GGA-PBEsol predicts that the (001) orthorhombic Co2Ni3 surface (Immm, #71) (6.1 Å slab) has a vacuum work function of 4.43 eV.

GGA-PBEsol predicts that the (11-20) rhombohedral bismuth surface (R-3m, #166) (9.0 Å slab) has a vacuum work function of 4.02 eV. In experiments on Bi (A7, R-3m), the work function is 4.28 eV (thermionic).

RPBE gives the (11-20) WC-type molybdenum phosphide surface (11.3 Å slab) a vacuum work function of 4.29 eV.

r2SCAN+SOC gives the (11-20) rhombohedral ZnSiSb2 surface (R3m, #160) (6.4 Å slab) a vacuum work function of 5.05 eV.

GGA-PBEsol predicts that the (010) orthorhombic Nb2GeS surface (Imm2, #44) (6.9 Å slab) has a vacuum work function of 4.51 eV.

GGA-PBE predicts that the (11-20) gamma-molybdenum monocarbide surface (10.2 Å slab) has a vacuum work function of 4.21 eV. In the lab, MoC (phase not stated) shows a work function of 3.8 eV.

GGA-PBE predicts that the (110) surface of NbCoPb (F-43m) (8.5 Å film) has a vacuum work function of 4.16 eV.

LDA predicts that the (001) rock salt cadmium(II) oxide surface (9.4 Å slab) (remark: doubtful) has a vacuum work function of 5.30 eV.

GGA-PBE predicts that the (010) monoclinic ordered NiGe0.5Si0.5 surface (P21/m, #11) (6.8 Å slab) has a vacuum work function of 4.61 eV.

GGA-PBE predicts that the (111) surface of Ni (Fm-3m) (10.2 Å film) has a vacuum work function of 5.03 eV. As measured, it has a work function of 5.35 eV (fcc, single crystal, (111) face, photoemission).

rev-vdW-DF2 predicts that the (100) surface of Pt2GeSi (Pmma) (9.8 Å film) (remark: doubtful) has a vacuum work function of 5.03 eV.

vdW-DF gives the (001) tetragonal Ti2VN3 surface (I4/mmm, #139) (12.5 Å slab) a vacuum work function of 3.12 eV.

r²SCAN predicts that the (001) monoclinic Ni3In2Sb2 surface (C2/m, #12) (14.9 Å slab) has a vacuum work function of 3.90 eV.

LDA predicts that the (010) surface of TiVO4 (Cmmm) (13.2 Å film) has a vacuum work function of 5.70 eV.

AM05 gives the (11-20) surface of CoAgAl4 (R-3m) (8.3 Å film) a vacuum work function of 4.17 eV.

GGA-PBEsol gives the (010) orthorhombic ordered Hf0.6Zr0.4C surface (Immm, #71) (9.3 Å slab) a vacuum work function of 4.02 eV.

r²SCAN predicts that the (100) tetragonal Fe6AlAsN2 surface (I-42m, #121) (5.2 Å slab) (remark: doubtful) has a vacuum work function of 4.11 eV.

GGA-PBEsol predicts that the (0001) trigonal tellurium surface (P3121, #152) (4.0 Å slab) has a vacuum work function of 4.16 eV. In experiments on Te (hexagonal, P3121), the work function is 4.95 eV.

GGA-PBE predicts that the (001) orthorhombic ordered Hf0.5Ti0.5N surface (Pmmn, #59) (6.2 Å slab) has a vacuum work function of 3.43 eV.

r²SCAN predicts that a (110) surface slab of cobalt aluminide (thickness: approx. 8 Å) has a vacuum work function of 4.92 eV.

LDA gives a sheet of ZrTaS4 (P2/m) (1 layer) a vacuum work function of 5.52 eV.

LDA predicts that a neutral Se vacancy (V_{Se}) (next to 4 In and 2 Sb) in a sheet of InSbSe3 (20-atom host supercell) has a vacuum work function of 5.05 eV.

r²SCAN gives the (11-20) surface of AgAl (P-6m2) (8.8 Å film) a vacuum work function of 4.13 eV.

GGA-PBEsol predicts that the (100) orthorhombic AgCu2Sn surface (Pmmn, #59) (6.6 Å slab) has a vacuum work function of 4.58 eV.